Calculated properties

Crystal  Space group  Theory  Result
VReSe4  P-6m2  rev-vdW-DF2  cell length a 3.337 Å; c lattice constant 12.35 Å; density ρ 7.713 g cm⁻³; average nearest-neighbor distance ⟨d_NN⟩ 2.508 Å
Fe2RuNi2  R-3m  PBEsol  density of states within about 0.2 eV of the Fermi energy 1.150 states/eV per atom; spin polarisation near the Fermi level -23.30 %; maximum spin magnetic moment on a single atom 2.132 μ_B